{"formula": "tetragonal PbBaCs2Cl6", "sg": "P4/mmm, tetragonal", "xc": "PBE+D3", "formation energy [eV/atom]": -2.08}
{"formula": "GeBiSbSe4", "sg": "R3m", "xc": "DFT (LDA)", "formation energy [eV/atom]": -0.24}
{"formula": "orthorhombic CuCo", "sg": "Cmmm, orthorhombic", "xc": "DFT (PBE)", "formation energy [eV/atom]": 0.19}
{"formula": "rhombohedral SnSSe", "sg": "R3m, rhombohedral", "xc": "DFT (PBE)", "remark": "doubtful: it includes the strain energy of another functional's geometry", "formation energy [eV/atom]": -0.03}
{"formula": "cubic Cu3Pd5Fe2B2", "sg": "F-43m, cubic", "xc": "DFT (PBE)", "formation energy [eV/atom]": -0.10}
{"formula": "monoclinic Sn3GeO4", "sg": "Cm, monoclinic", "xc": "vdW-DF", "remark": "doubtful: it includes the strain energy of another functional's geometry", "formation energy [eV/atom]": -1.18}
{"formula": "MgY4ScIr2", "sg": "R-3m", "xc": "DFT (LDA)", "remark": "doubtful: it includes the strain energy of another functional's geometry", "formation energy [eV/atom]": -0.32}
{"formula": "monoclinic MoHf3Si4", "sg": "Pm, monoclinic", "xc": "DFT (PBEsol)", "remark": "doubtful: it includes the strain energy of another functional's geometry", "formation energy [eV/atom]": -0.70}
{"formula": "tetragonal BiBa2ScO6", "sg": "P4/mmm, tetragonal", "xc": "DFT (PBEsol)", "formation energy [eV/atom]": -2.50}
{"formula": "Zr2As3NS12", "sg": "Pm", "xc": "DFT (PBE)", "formation energy [eV/atom]": -0.32}
{"formula": "W4S3Se5", "sg": "P3m1", "case": "P3m1 order with 10% unlike pairs", "xc": "PBE+D3(BJ)", "formation energy [eV/atom]": -0.69}
{"formula": "tetragonal AlGaTi2", "sg": "P4/mmm, tetragonal", "xc": "rVV10", "remark": "doubtful: it includes the strain energy of another functional's geometry", "formation energy [eV/atom]": -0.41}
{"formula": "trigonal GaPtLiCl6", "sg": "P-31c, trigonal", "xc": "DFT (PBEsol)", "formation energy [eV/atom]": -0.87}
{"formula": "rhombohedral InScN2", "sg": "R-3m, rhombohedral", "xc": "PET-OMAD-S+D3(BJ) (machine-learned potential)", "formation energy [eV/atom]": -1.06}
{"formula": "spinel CdGa2O4", "sg": "Fd-3m", "experiment": "formation enthalpy = -324.1 kcal/mol (298 K)", "xc": "LAK", "remark": "doubtful: it includes the strain energy of another functional's geometry", "formation energy [eV/atom]": -1.98}
{"formula": "Na4In2SbAs", "sg": "P4/mmm", "xc": "DFT (PBE)", "remark": "doubtful: it includes the strain energy of another functional's geometry", "formation energy [eV/atom]": -0.18}